{"compound": "gas-phase reaction RuBr3 → RuBr2 + Br", "method": "a collision-limit estimate on ωB97M(2)//PBE0-D3(BJ)", "remark": "not checked against measurements; spin-orbit coupling is treated only roughly", "upper-bound log10 k(p→∞) at 200 °C, with k in s⁻¹": -7.1, "upper-bound log10 k(p→∞) at 300 °C, with k in s⁻¹": -3.2, "upper-bound log10 k(p→∞) at 400 °C, with k in s⁻¹": -0.4}
{"compound": "gas-phase reaction CuCp(N2) → CuCp + N2", "method": "a collision-limit estimate on PBE0-D3(BJ)", "remark": "not checked against measurements", "upper-bound log10 k(p→∞) at 200 °C, with k in s⁻¹": 4.4, "upper-bound log10 k(p→∞) at 300 °C, with k in s⁻¹": 6.7, "upper-bound log10 k(p→∞) at 400 °C, with k in s⁻¹": 8.3}
{"compound": "gas-phase reaction Y(tBu)Cl2 → YCl2 + tBu", "method": "a collision-limit estimate on CCSD(T)//PBE0-D3(BJ)", "remark": "not checked against measurements", "upper-bound log10 k(p→∞) at 200 °C, with k in s⁻¹": -8.5, "upper-bound log10 k(p→∞) at 300 °C, with k in s⁻¹": -3.6, "upper-bound log10 k(p→∞) at 400 °C, with k in s⁻¹": -0.2}
{"compound": "gas-phase reaction MgCp2(NH2Me) → MgCp2 + MeNH2", "method": "a collision-limit estimate on CCSD(T)//PBE0-D3(BJ)", "remark": "not checked against measurements", "upper-bound log10 k(p→∞) at 200 °C, with k in s⁻¹": 12.4}